PtNiSi2 in Pmc21, -3.6% uniaxial strain along [010]
functional: r²SCAN
DOS within ~0.2 eV of EF: 0.198 states/eV per atom

Ti3Co3Ge2Si in P-62m
functional: PBEsol
remark: doubtful: the average over energy may be far from the value at the Fermi level itself, and can even change the other way
DOS within ~0.2 eV of EF: 0.853 states/eV per atom

CoPtB2 in P21/m
functional: PBE
DOS within ~0.2 eV of EF: 0.506 states/eV per atom

SnSi3C2Ge2 in Amm2
functional: PBE
DOS within ~0.2 eV of EF: 0.220 states/eV per atom

NaAu2 in Fd-3m, under uniaxial strain of +1.5% in the [110] direction
functional: r²SCAN
DOS within ~0.2 eV of EF: 0.241 states/eV per atom

Ga3AlN3P in P3m1, +2.25% shear strain between [0001] and [1-100]
functional: PBE
DOS within ~0.2 eV of EF: 0.058 states/eV per atom

YGaN2 in P4/mmm
functional: PBE
remark: doubtful
DOS within ~0.2 eV of EF: 0.130 states/eV per atom

Ce2YO3 in P-3m1
functional: MS2
remark: doubtful
DOS within ~0.2 eV of EF: 0.922 states/eV per atom

NbTaAsP in Imm2
functional: PW91
DOS within ~0.2 eV of EF: 0.153 states/eV per atom
mean magnitude of the group velocity on the Fermi surface: 3.294 10⁵ m/s

1T-VTe2 in P-3m1, +2% uniaxial strain along [0001]
functional: LDA (VWN)
DOS within ~0.2 eV of EF: 0.900 states/eV per atom
mean magnitude of the group velocity on the Fermi surface: 2.893 10⁵ m/s
maximum atom-resolved spin moment: 0.000 μ_B

VTiGe4 in F222, [100] axis strained by +1.6%, remaining dimensions unchanged
functional: PBE
DOS within ~0.2 eV of EF: 0.471 states/eV per atom
strain-induced change in total energy: 2.419 meV per atom
uniaxial normal stress (compression negative): 3.132 GPa

Si5CGe4 in R3m, under uniaxial strain of +1% in the [0001] direction
functional: MS2
DOS within ~0.2 eV of EF: 0.039 states/eV per atom

SbBN2 in Pmmn, on the lattice of AlBN2
functional: rev-vdW-DF2
DOS within ~0.2 eV of EF: 0.134 states/eV per atom

TlWNa2F6 in Fm-3m
functional: PBEsol
DOS within ~0.2 eV of EF: 1.460 states/eV per atom

TaSnS4 in P3m1
functional: LDA
DOS within ~0.2 eV of EF: 0.344 states/eV per atom

WPbSe4 in P2/m, at the lattice parameters of SnWSe4
functional: rev-vdW-DF2
DOS within ~0.2 eV of EF: 0.364 states/eV per atom